K$_2$PdC$_2$O$_6$ [C2/m] | r2SCAN | energy separation between the two highest valence bands 0.50 eV
cesium indium phosphide (Cs$_3$InP$_2$) [P-1] | r2SCAN+rVV10 | energy separation between the two highest valence bands 0.02 eV
sodium bromide (NaBr$_{11}$) [P-1] | r2SCAN+rVV10 | energy separation between the two highest valence bands 0.05 eV
KBe2AsH2 [Cmcm] | r2SCAN | energy separation between the two highest valence bands 0.15 eV
PdNa$_4$GeO$_6$ [C2] | r2SCAN | energy separation between the two highest valence bands 0.19 eV
C$_6$H$_{10}$AuCl [P4$_1$] | r2SCAN+rVV10 | energy separation between the two highest valence bands 0.25 eV
TlNaTeF$_6$ [P-31c] | r2SCAN | energy separation between the two highest valence bands 0.39 eV
kesterite ZnAg$_2$GeSe$_4$ | r2SCAN | energy separation between the two highest valence bands 0.15 eV